1. α-cristobalite SiO$_2$(101) surface with 4.9 single silanol groups/nm², reaction O-WF4(OH)* + H2O → O-WF3(OH)2* + HF (co-reactant's ligand exchange; following O-H* + WF6 → O-WF5* + HF and then O-WF5* + H2O → O-WF4(OH)* + HF; the grafted W is bonded to one O of the surface), periodic cell with a 1.63 nm² cross section: r2SCAN+rVV10 (remark: this method missed its lab check on barriers) E$_a$ (from the adsorbed state) 1.23 eV, relative energy of the TS (separated reactants = 0) 0.37 eV, E(TS) − E(adsorbed products) 0.65 eV